Simulation summary

crystal & space group & theory & remark & ΔE_mix vs. I41/amd YPO4 and I41/amd YVO4 [meV/atom] \\
\hline
Y2VPO8 & I-4m2 & DFT-HSE06 & doubtful: it includes the strain energy of another functional's geometry & 6.087 \\